ZrTi3Ge2 (space group I4mm)
functional: PET-MAD-S 1.6 (machine-learned potential)
G_Hill: 54.69 GPa
Young's modulus E in the Hill approximation: 140.1 GPa
second-order elastic constant C11: 145.1 GPa
second-order elastic constant C12: 100.4 GPa
second-order elastic constant C13: 63.02 GPa
second-order elastic constant C33: 218.2 GPa

CdMgSSe (space group Cm)
functional: PBEsol
G_Hill: 15.69 GPa
Young's modulus E in the Hill approximation: 42.89 GPa
polycrystalline Poisson's ratio ν (Hill average): 0.366
speed of sound (longitudinal, polycrystalline): 4.279 km/s
transverse elastic wave velocity in the polycrystal: 1.964 km/s

ordered HgS₀.₂₅Te₀.₇₅ (space group R3m)
functional: Stillinger-Weber (force field)
G_Hill: 15.88 GPa
Young's modulus E in the Hill approximation: 42.87 GPa
second-order elastic constant C11: 71.09 GPa
second-order elastic constant C12: 37.57 GPa
second-order elastic constant C13: 34.11 GPa
second-order elastic constant C33: 73.27 GPa

Ta₃MoW₄ (space group Cmmm)
functional: PET-MAD-S 1.6 (machine-learned potential)
G_Hill: 74.74 GPa
Young's modulus E in the Hill approximation: 198.5 GPa
polycrystalline Poisson's ratio ν (Hill average): 0.328
speed of sound (longitudinal, polycrystalline): 4.119 km/s
transverse elastic wave velocity in the polycrystal: 2.084 km/s
Debye temperature (elastic): 272.8 K

CaHgZn₂Te₄ (space group I-4)
functional: PET-OMat-S (machine-learned potential)
G_Hill: 11.02 GPa
Young's modulus E in the Hill approximation: 29.84 GPa
second-order elastic constant C11: 45.88 GPa
second-order elastic constant C12: 30.10 GPa
second-order elastic constant C13: 29.04 GPa
second-order elastic constant C33: 40.49 GPa

CsFeF₆ (space group R-3m)
functional: PBEsol
G_Hill: 5.24 GPa
Young's modulus E in the Hill approximation: 13.88 GPa
second-order elastic constant C11: 22.85 GPa
second-order elastic constant C12: 9.63 GPa
second-order elastic constant C13: 5.88 GPa
second-order elastic constant C33: 30.35 GPa

Na₂TlGaSe₆ (space group Cm)
functional: PBEsol
G_Hill: 10.19 GPa
Young's modulus E in the Hill approximation: 26.10 GPa
polycrystalline Poisson's ratio ν (Hill average): 0.281
speed of sound (longitudinal, polycrystalline): 2.531 km/s
transverse elastic wave velocity in the polycrystal: 1.398 km/s
Debye temperature (elastic): 158.0 K

KTlPb₂Br₆ (space group R3)
functional: MACE-MPA-0 (machine-learned potential)
G_Hill: 5.33 GPa
Young's modulus E in the Hill approximation: 14.56 GPa
second-order elastic constant C11: 25.82 GPa
second-order elastic constant C12: 16.15 GPa
second-order elastic constant C13: 15.11 GPa
second-order elastic constant C33: 20.36 GPa

MgWO₄ (magnesium tungstate) (space group P2₁/c)
functional: PBEsol
G_Hill: 8.10 GPa
Young's modulus E in the Hill approximation: 20.81 GPa
polycrystalline Poisson's ratio ν (Hill average): 0.284
speed of sound (longitudinal, polycrystalline): 3.107 km/s
transverse elastic wave velocity in the polycrystal: 1.706 km/s

ZrNbAs₂ (space group P6₃mc)
functional: SevenNet-l3i5 (machine-learned potential)
G_Hill: 44.27 GPa
Young's modulus E in the Hill approximation: 119.7 GPa
second-order elastic constant C11: 161.4 GPa
second-order elastic constant C12: 102.6 GPa
second-order elastic constant C13: 132.0 GPa
second-order elastic constant C33: 184.4 GPa

CuIn₂BiSe₂ (space group I-4m2)
functional: SOGGA
G_Hill: 14.42 GPa
Young's modulus E in the Hill approximation: 39.64 GPa
second-order elastic constant C11: 80.19 GPa
second-order elastic constant C12: 37.33 GPa
second-order elastic constant C13: 45.60 GPa
second-order elastic constant C33: 58.34 GPa

ordered Zr₀.₅Ti₀.₅Se₁.₅S₁.₅ (space group Pm)
functional: PET-OMAD-S+D3(BJ) (machine-learned potential)
G_Hill: 31.77 GPa
Young's modulus E in the Hill approximation: 78.82 GPa
maximum zone-centre phonon frequency ω_max of the modelled cell: 402.3 cm⁻¹
polycrystalline Poisson's ratio ν (Hill average): 0.240

ordered ZnSn₀.₅Si₀.₅N₂ (space group Pm)
functional: PET-OMAD-S (machine-learned potential)
G_Hill: 66.95 GPa
Young's modulus E in the Hill approximation: 173.6 GPa
polycrystalline Poisson's ratio ν (Hill average): 0.296
speed of sound (longitudinal, polycrystalline): 6.336 km/s
transverse elastic wave velocity in the polycrystal: 3.410 km/s
Debye temperature (elastic): 494.7 K

Hf₂Mo (space group P4/mmm)
functional: MACE-MPA-0 (machine-learned potential)
G_Hill: 36.56 GPa
Young's modulus E in the Hill approximation: 99.98 GPa
second-order elastic constant C11: 188.7 GPa
second-order elastic constant C12: 104.5 GPa
second-order elastic constant C13: 96.20 GPa
second-order elastic constant C33: 165.0 GPa

Sr₂AuAl₇ (space group P-4m2)
functional: MACE-MPA-0 (machine-learned potential)
G_Hill: 17.62 GPa
Young's modulus E in the Hill approximation: 48.01 GPa
second-order elastic constant C11: 95.67 GPa
second-order elastic constant C12: 23.81 GPa
second-order elastic constant C13: 47.39 GPa
second-order elastic constant C33: 103.4 GPa

Ta₃RuN₄ (space group P-3m1)
functional: PET-MAD-S 1.6 (machine-learned potential)
G_Hill: 179.1 GPa
Young's modulus E in the Hill approximation: 447.7 GPa
second-order elastic constant C11: 469.5 GPa
second-order elastic constant C12: 193.6 GPa
second-order elastic constant C13: 185.1 GPa
second-order elastic constant C33: 645.9 GPa

Ga5P2AsSb2 (space group I-4m2)
functional: GAM
G_Hill: 38.43 GPa
Young's modulus E in the Hill approximation: 93.01 GPa
second-order elastic constant C11: 111.7 GPa
second-order elastic constant C12: 14.44 GPa
second-order elastic constant C13: 34.31 GPa
second-order elastic constant C33: 91.65 GPa

Mn4Fe3Ni (space group P4/mmm)
functional: MEAM (force field)
G_Hill: 56.25 GPa
Young's modulus E in the Hill approximation: 150.5 GPa
second-order elastic constant C11: 178.8 GPa
second-order elastic constant C12: 148.9 GPa
second-order elastic constant C13: 132.8 GPa
second-order elastic constant C33: 202.4 GPa

La2CuZn (space group Pmm2)
functional: PET-OMat-S (machine-learned potential)
G_Hill: 14.61 GPa
Young's modulus E in the Hill approximation: 38.30 GPa
polycrystalline Poisson's ratio ν (Hill average): 0.311
speed of sound (longitudinal, polycrystalline): 2.819 km/s
transverse elastic wave velocity in the polycrystal: 1.476 km/s
Debye temperature (elastic): 167.7 K

AgCu₂PTe₄ (space group I-42m)
functional: PET-MAD-S 1.6 (machine-learned potential)
G_Hill: 19.63 GPa
Young's modulus E in the Hill approximation: 52.28 GPa
second-order elastic constant C11: 70.32 GPa
second-order elastic constant C12: 47.01 GPa
second-order elastic constant C13: 42.84 GPa
second-order elastic constant C33: 62.85 GPa

Zr₆PtCu (space group Pm-3)
functional: MACE-MPA-0 (machine-learned potential)
G_Hill: 33.45 GPa
Young's modulus E in the Hill approximation: 92.13 GPa
second-order elastic constant C11: 183.0 GPa
second-order elastic constant C12: 95.63 GPa
second-order elastic constant C44: 27.97 GPa
polycrystalline Poisson's ratio ν (Hill average): 0.377

TaNbCN (space group P6₃mc)
functional: MACE-MPA-0 (machine-learned potential)
G_Hill: 136.8 GPa
Young's modulus E in the Hill approximation: 360.6 GPa
second-order elastic constant C11: 514.3 GPa
second-order elastic constant C12: 220.1 GPa
second-order elastic constant C13: 244.9 GPa
second-order elastic constant C33: 528.2 GPa

SrAu₂ZnSn (space group I-4m2)
functional: PET-MAD-S 1.6 (machine-learned potential)
G_Hill: 17.69 GPa
Young's modulus E in the Hill approximation: 48.94 GPa
second-order elastic constant C11: 92.58 GPa
second-order elastic constant C12: 43.77 GPa
second-order elastic constant C13: 69.07 GPa
second-order elastic constant C33: 96.06 GPa

ordered Sn₃.₅Ge₁.₅Pb (space group P3m1)
functional: PET-MAD-S 1.6 (machine-learned potential)
G_Hill: 19.80 GPa
Young's modulus E in the Hill approximation: 51.52 GPa
second-order elastic constant C11: 73.07 GPa
second-order elastic constant C12: 29.80 GPa
second-order elastic constant C13: 26.28 GPa
second-order elastic constant C33: 77.23 GPa